Calculated properties

Co$_4$(HPO$_2$Cl)(H$_2$PO$_2$)$_3$Cl$_4$·4H$_2$O in P1
functional: r²SCAN+U+rVV10
mass per unit volume: 2.47 g/cm³
energy above the convex hull of competing phases: 39 meV atom⁻¹